{"compound": "rutile GeO2", "space_group": "P42/mnm", "experiment": "band gap = 4.6 eV (rutile)", "method": "r2SCAN0", "computed widest gap near the Fermi level [eV]": 4.765, "computed gap between filled and empty levels [eV]": 4.765}
{"compound": "L12 AuCu3", "space_group": "Pm-3m", "method": "DFT (r2SCAN)", "remark": "doubtful", "mean Fermi velocity [10⁵ m/s]": 9.036}